At the B3PW91 level, AgHg2BS4 (space group Pmn21) shows a theoretical bandgap of 2.01 eV.
According to r²SCAN+SOC, C15 NbCo₂ (space group #227) (under uniaxial strain of +1% in the [111] direction) has a theoretical bandgap of 0.00 eV. In the lab, unstrained NbCo2 (MgCu2 type, Fd-3m) shows a band gap of 0 eV (a metal, no gap).
According to DFT (PBEsol), Li₃NbSe₂Te₂ (space group #35) has a theoretical bandgap of 1.66 eV.
At the HSEsol level, zinc-blende SiGe (space group #216) (under uniaxial strain of +0.5% in the [110] direction) shows a theoretical bandgap of 1.00 eV. When Si0.5Ge0.5 (alloy, amorphous) is measured, the optical gap is 1.45 eV (film, hydrogenated a-Si,Ge:H, about 50 at.% Ge, glow discharge, Tauc plot).